Calculated properties

Task: estimate the r²SCAN+rVV10 with HSE06 band edges result for R-3m B(10-11) on P-3m1 SrMg2As2(0001).
Answer: hole barrier from B into SrMg2As2 0.460 eV and electron barrier from SrMg2As2 into B 0.654 eV

Q: What does r²SCAN+rVV10 with HSE06 band edges give for the TiO2 (110) [P42/mnm]/zinc-blende ZnTe (110) interface?
A: The hole barrier from TiO2 into ZnTe is -2.96 eV and the electron barrier from ZnTe into TiO2 is -1.62 eV.

Task: estimate the r²SCAN+rVV10 with HSE06 band edges result for the cubic KZnF3 (100)/orthorhombic Sb2Se3 (100) interface, fit 2.
Answer: hole barrier from KZnF3 into Sb2Se3 -2.43 eV and electron barrier from Sb2Se3 into KZnF3 2.60 eV

Q: What does r²SCAN+rVV10 with HSE06 band edges give for the zinc-blende AlSb (110)/trigonal CaMg2N2 (0001) interface?
A: The hole barrier from AlSb into CaMg2N2 is 0.411 eV and the electron barrier from CaMg2N2 into AlSb is -1.34 eV.

Task: estimate the r²SCAN+rVV10 with HSE06 band edges result for the rock-salt MgO (100)/tetragonal Ba2ZnN2 (001) interface.
Answer: hole barrier from MgO into Ba2ZnN2 -2.49 eV and electron barrier from Ba2ZnN2 into MgO 3.02 eV

Q: What does r²SCAN+rVV10 with HSE06 band edges give for the cubic BaF2 (110)/hexagonal BN (0001) interface, fit 2?
A: The hole barrier from BaF2 into BN is -1.59 eV and the electron barrier from BN into BaF2 is 1.73 eV.

Task: estimate the r²SCAN+rVV10 with HSE06 band edges result for Pm-3m KMgF3(100) on I41/amd TiO2(112).
Answer: hole barrier from KMgF3 into TiO2 -0.275 eV and electron barrier from TiO2 into KMgF3 5.93 eV

Q: What does r²SCAN+rVV10 with HSE06 band edges give for the cubic SrTiO3 (110)/cubic ZnSe (110) interface?
A: The hole barrier from SrTiO3 into ZnSe is -2.52 eV and the electron barrier from ZnSe into SrTiO3 is -1.53 eV.

Q: What does r²SCAN+rVV10 with HSE06 band edges give for Fm-3m ZrO2(111) on R-3m NaRhO2(0001)?
A: The hole barrier from ZrO2 into NaRhO2 is -3.46 eV and the electron barrier from NaRhO2 into ZrO2 is -1.71 eV.

Task: estimate the r²SCAN+rVV10 with HSE06 band edges result for F-43m GaAs(111)A on P63/mmc InSe(0001), fit 2.
Answer: hole barrier from GaAs into InSe 1.31 eV and electron barrier from InSe into GaAs 1.50 eV

Q: What does r²SCAN+rVV10 with HSE06 band edges give for the rock-salt KI (100)/tetragonal Sr4P2O (001) interface, fit 2?
A: The hole barrier from KI into Sr4P2O is -2.37 eV and the electron barrier from Sr4P2O into KI is 0.434 eV.

Task: estimate the r²SCAN+rVV10 with HSE06 band edges result for the tetragonal SnO2 (101)/TiO2 (101) [P42/mnm] interface, fit 3.
Answer: hole barrier from SnO2 into TiO2 -0.526 eV and electron barrier from TiO2 into SnO2 -1.05 eV

Task: estimate the r²SCAN+rVV10 with HSE06 band edges result for Pmc21 AlGaN2(100) [wurtzite (11-20)] on Fd-3m MgAl2O4(111).
Answer: hole barrier from AlGaN2 into MgAl2O4 0.683 eV and electron barrier from MgAl2O4 into AlGaN2 -2.20 eV

Task: estimate the r²SCAN+rVV10 with HSE06 band edges result for the tetragonal MgF2 (110)/cubic GaN (110) interface.
Answer: hole barrier from MgF2 into GaN -4.13 eV and electron barrier from GaN into MgF2 2.50 eV

Task: estimate the r²SCAN+rVV10 with HSE06 band edges result for Fm-3m AgCl(100) on I41/a SrWO4(001).
Answer: hole barrier from AgCl into SrWO4 1.83 eV and electron barrier from SrWO4 into AgCl -1.76 eV

Q: What does r²SCAN+rVV10 with HSE06 band edges give for the tetragonal Ca2ZnN2 (001)/zinc-blende ZnTe (110) interface?
A: The hole barrier from Ca2ZnN2 into ZnTe is 0.752 eV and the electron barrier from ZnTe into Ca2ZnN2 is 0.317 eV.

Task: estimate the r²SCAN+rVV10 with HSE06 band edges result for I4/mmm Sr2TiO4(001) on C2/c Ta2O5(110).
Answer: hole barrier from Sr2TiO4 into Ta2O5 -0.164 eV and electron barrier from Ta2O5 into Sr2TiO4 -1.32 eV

Q: What does r²SCAN+rVV10 with HSE06 band edges give for the cubic AlAs (111)B/rhombohedral Al2O3 (0001) interface, fit 2?
A: The hole barrier from AlAs into Al2O3 is 2.94 eV and the electron barrier from Al2O3 into AlAs is -3.28 eV.

Task: estimate the r²SCAN+rVV10 with HSE06 band edges result for F-43m ZnTe(110) on F-43m TaRuSb(110).
Answer: hole barrier from ZnTe into TaRuSb -0.873 eV and electron barrier from TaRuSb into ZnTe -0.0858 eV

Task: estimate the r²SCAN+rVV10 with HSE06 band edges result for the rhombohedral NaScO2 (0001)/α-Al4SiC4 (10-10) interface.
Answer: hole barrier from NaScO2 into Al4SiC4 -1.25 eV and electron barrier from Al4SiC4 into NaScO2 2.60 eV

Task: estimate the r²SCAN+rVV10 with HSE06 band edges result for the fluorite CaF2 (110)/hexagonal ZnO (11-20) interface, fit 3.
Answer: hole barrier from CaF2 into ZnO -2.74 eV and electron barrier from ZnO into CaF2 4.23 eV

Task: estimate the r²SCAN+rVV10 with HSE06 band edges result for the cubic CaSe (100)/orthorhombic Ag2GeS3 (110) interface.
Answer: hole barrier from CaSe into Ag2GeS3 -0.366 eV and electron barrier from Ag2GeS3 into CaSe 0.860 eV

Task: estimate the r²SCAN+rVV10 with HSE06 band edges result for Fm-3m Ar(111) on P63/mmc BN(0001).
Answer: hole barrier from Ar into BN -4.34 eV and electron barrier from BN into Ar 0.557 eV

Q: What does r²SCAN+rVV10 with HSE06 band edges give for the cubic NaBr (100)/cubic CsPbF3 (100) interface?
A: The hole barrier from NaBr into CsPbF3 is -1.32 eV and the electron barrier from CsPbF3 into NaBr is 1.25 eV.

Q: What does r²SCAN+rVV10 with HSE06 band edges give for Fm-3m Na2Te(111) on Fm-3m PbTe(111)?
A: The hole barrier from Na2Te into PbTe is -1.03 eV and the electron barrier from PbTe into Na2Te is 1.30 eV.

Task: estimate the r²SCAN+rVV10 with HSE06 band edges result for the α-CdP2 (010)/orthorhombic antiperovskite Sr3SiO (010) interface.
Answer: hole barrier from CdP2 into Sr3SiO -0.894 eV and electron barrier from Sr3SiO into CdP2 0.540 eV

Q: What does r²SCAN+rVV10 with HSE06 band edges give for the rhombohedral BaTiF6 (11-20)/rhombohedral BaSnF6 (11-20) interface?
A: The hole barrier from BaTiF6 into BaSnF6 is 0.587 eV and the electron barrier from BaSnF6 into BaTiF6 is -0.526 eV.

Task: estimate the r²SCAN+rVV10 with HSE06 band edges result for the cubic Gd2O3 (110)/chalcopyrite CuBS2 (101) interface (remark: 4f levels left out).
Answer: hole barrier from Gd2O3 into CuBS2 -1.72 eV and electron barrier from CuBS2 into Gd2O3 0.932 eV

Q: What does r²SCAN+rVV10 with HSE06 band edges give for the ferroelectric orthorhombic HfO2 (100)/rhombohedral B (01-12) interface?
A: The hole barrier from HfO2 into B is -4.43 eV and the electron barrier from B into HfO2 is -0.439 eV.

Task: estimate the r²SCAN+rVV10 with HSE06 band edges result for Pnma SrGd2O4(001) on F-43m GaAs(110) (remark: 4f levels left out).
Answer: hole barrier from SrGd2O4 into GaAs -2.88 eV and electron barrier from GaAs into SrGd2O4 0.900 eV

Q: What does r²SCAN+rVV10 with HSE06 band edges give for the rhombohedral LaAlO3 (10-14)/cubic AlP (110) interface?
A: The hole barrier from LaAlO3 into AlP is -3.17 eV and the electron barrier from AlP into LaAlO3 is -0.188 eV.

Q: What does r²SCAN+rVV10 with HSE06 band edges give for the rhombohedral Al2O3 (0001)/cubic SrF2 (111) interface?
A: The hole barrier from Al2O3 into SrF2 is 2.28 eV and the electron barrier from SrF2 into Al2O3 is 1.40 eV.